Calculated properties

- tetragonal ZnBa₂N₂ (I4/mmm), (211) slab: r2SCAN surface formation energy 0.49 J/m²